First-principles data

| formula | symmetry | system | functional | remark | result |
|---|---|---|---|---|---|
| Hf2ZrS4Se2 | P3m1 | Br_Se (next to 3 Hf), sublattice concentration 1/8 | r2SCAN+D3(BJ) | doubtful | net spin moment of the cell 0.215 μB; largest spin moment on one atom 0.027 μB |
| WMo2SSe5 | Cm | free-standing 2D crystal, 1-layer | r2SCAN+D3(BJ) | - | calculated smallest direct gap 1.623 eV |
| Nb3B2 | P4/mbm | (101) surface, 5.8 Å film | DFT (PBEsol) | - | density of states within about 0.2 eV of the Fermi level 0.680 states/eV per atom |
| La4N2O3 | C2/m | neutral La vacancy (6-fold site), 45-atom cell | hybrid DFT (HSE06) | doubtful | calculated widest gap near the Fermi level 1.319 eV |